DFT results

Task: estimate the r2SCAN result for MnCr3 (P4/mmm).
Answer: interband ε2 (0.5 eV) 31, interband ε2 (0.75 eV) 26, interband ε2 (1 eV) 19, interband ε2 (1.25 eV) 18, interband ε2 (1.5 eV) 22 and interband ε2 (2 eV) 14

Q: What does r2SCAN+rVV10 give for TlRbClF (P3m1)?
A: The hole mass (in the ab plane) is 5.6 m_e and the hole mass (along c) is 7.3 m_e.

Task: estimate the r2SCAN result for PtCo3 (Imm2).
Answer: bulk modulus 229 GPa

Task: estimate the r2SCAN result for CuNiBaSi (P-6m2).
Answer: field gradient Vzz (Ni) 4.58 ×10²¹ V/m², field gradient's asymmetry (Ni) 0.00, quadrupole coupling size (Ni) 18.0 MHz, highest NQR line (Ni) 8.98 MHz, field gradient Vzz (Cu) 7.61 ×10²¹ V/m² and field gradient's asymmetry (Cu) 0.00